The (100) surface of PtNi6 in C2/m (9.9 Å film) was studied in LDA, where its mean distance to the nearest neighbour equals 2.400 Å, its distance between the film's outermost nuclei equals 9.133 Å and its shortest distance between two atoms equals 2.368 Å. A sheet of MgCl2 in Pmma (1 layer) was studied in r²SCAN+D3(BJ), where its mean distance to the nearest neighbour equals 2.441 Å, its height between the outermost atoms equals 3.538 Å, its lattice constant a equals 3.586 Å and its lattice constant b equals 6.205 Å. Within PBE, a (110) slab of orthorhombic TiSiGe in F222 (8.5 Å film) is found to have a mean distance to the nearest neighbour of 2.549 Å, a distance between the film's outermost nuclei of 7.621 Å and a shortest distance between two atoms of 2.503 Å. The (110) surface of Hf2Ni3Si4 in Cmce (7.2 Å film) was studied in r²SCAN, where its mean distance to the nearest neighbour equals 2.358 Å, its distance between the film's outermost nuclei equals 6.458 Å and its shortest distance between two atoms equals 2.234 Å. A sheet of PbSnSeS was studied in PBEsol, where its mean distance to the nearest neighbour equals 2.657 Å, its height between the outermost atoms equals 2.892 Å, its lattice constant a equals 5.951 Å, its lattice constant b equals 5.951 Å, its mean distance from S to its nearest neighbour equals 2.595 Å and its mean distance from Se to its nearest neighbour equals 2.718 Å. A (11-20) slab of rhombohedral Sn2CGe in R3m (3.9 Å film) was studied in PBEsol, where its mean distance to the nearest neighbour equals 2.214 Å, its distance between the film's outermost nuclei equals 3.256 Å and its shortest distance between two atoms equals 2.063 Å. Within PBE, a (100) slab of orthorhombic Fe3Co2Ni in Cmmm (3.9 Å film) is found to have a mean distance to the nearest neighbour of 2.400 Å, a distance between the film's outermost nuclei of 2.043 Å and a shortest distance between two atoms of 2.388 Å. Within PBE+D3(BJ), a two-dimensional structure of monoclinic VSnS4 in P2/m (1 layer) is found to have a mean distance to the nearest neighbour of 2.415 Å, a height between the outermost atoms of 2.896 Å, a lattice constant a of 3.427 Å and a lattice constant b of 6.226 Å. Within PBE, a (10-10) slab of breithauptite (NiSb) in P63/mmc (10.3 Å film) is found to have a mean distance to the nearest neighbour of 2.555 Å, a distance between the film's outermost nuclei of 8.885 Å and a shortest distance between two atoms of 2.506 Å. Within r²SCAN, a (11-20) slab of trigonal ordered Cd0.5Hg0.5Te in P3m1 (9.2 Å film) is found to have a mean distance to the nearest neighbour of 2.787 Å, a distance between the film's outermost nuclei of 7.389 Å and a shortest distance between two atoms of 2.763 Å. Within r²SCAN+D3(BJ), a two-dimensional structure of monoclinic TiPtSe3Te in Pm (2 layers) is found to have a mean distance to the nearest neighbour of 2.506 Å, a height between the outermost atoms of 9.447 Å and a mean spacing of the layers of 6.128 Å. A two-dimensional structure of monoclinic ordered Zr0.5Ti0.5Se2 in P2/m (2 layers) was studied in PBE+D3(BJ), where its mean distance to the nearest neighbour equals 2.587 Å, its height between the outermost atoms equals 9.211 Å and its mean spacing of the layers equals 5.990 Å. Within PBEsol, a (101) slab of t-HfO2 (8.8 Å film) is found to have a mean distance to the nearest neighbour of 2.079 Å, a distance between the film's outermost nuclei of 7.444 Å and a shortest distance between two atoms of 2.050 Å. A (10-10) slab of trigonal PdNi2 in P-3m1 (9.1 Å film) was studied in PBE, where its mean distance to the nearest neighbour equals 2.457 Å, its distance between the film's outermost nuclei equals 7.618 Å and its shortest distance between two atoms equals 2.383 Å. Within PBEsol, a (110) slab of monoclinic LiAsSe2 in C2/m (16.2 Å film) (remark: doubtful: the cells may differ in a second way, such as a distortion that only some of them made, so their differences needn't come from the stated change) is found to have a mean distance to the nearest neighbour of 2.449 Å and a shortest distance between two atoms of 2.326 Å. Within LDA, a (001) slab of rock-salt GdSb (15.3 Å film) is found to have a mean distance to the nearest neighbour of 3.031 Å, a distance between the film's outermost nuclei of 12.42 Å and a shortest distance between two atoms of 2.989 Å. Within PBEsol, a (001) slab of monoclinic Ta3Ge5Si in C2 (13.4 Å film) is found to have a mean distance to the nearest neighbour of 2.615 Å, a distance between the film's outermost nuclei of 11.65 Å and a shortest distance between two atoms of 2.522 Å. Within PBE, the (100) surface of TiCoNiSi6 in I4mm (3.7 Å film) is found to have a mean distance to the nearest neighbour of 2.358 Å, a distance between the film's outermost nuclei of 2.452 Å and a shortest distance between two atoms of 2.253 Å. Within PBEsol, a (001) slab of orthorhombic WMo2Si6 in C222 (6.6 Å film) is found to have a mean distance to the nearest neighbour of 2.520 Å, a distance between the film's outermost nuclei of 4.465 Å and a shortest distance between two atoms of 2.441 Å. Within PBEsol, a (010) slab of orthorhombic Fe2Co in Fmmm (6.0 Å film) is found to have a mean distance to the nearest neighbour of 2.389 Å, a distance between the film's outermost nuclei of 3.969 Å and a shortest distance between two atoms of 2.353 Å. Within PBE, a (11-20) slab of rhombohedral PdCoOSe in R3m (4.8 Å film) is found to have a mean distance to the nearest neighbour of 2.018 Å, a distance between the film's outermost nuclei of 3.626 Å and a shortest distance between two atoms of 1.838 Å. Within PBE, a (010) slab of orthorhombic AuCuIn8 in C222 (11.9 Å film) is found to have a mean distance to the nearest neighbour of 2.802 Å, a distance between the film's outermost nuclei of 9.018 Å and a shortest distance between two atoms of 2.785 Å. A two-dimensional structure of 4H-GaSe (3 layers) was studied in r²SCAN+D3(BJ), where its mean distance to the nearest neighbour equals 2.444 Å, its height between the outermost atoms equals 20.84 Å and its mean spacing of the layers equals 8.045 Å. A (100) slab of tetragonal RbZrFeAs2 in I-4m2 (6.3 Å film) was studied in PBEsol, where its mean distance to the nearest neighbour equals 2.678 Å, its distance between the film's outermost nuclei equals 4.945 Å and its shortest distance between two atoms equals 2.357 Å.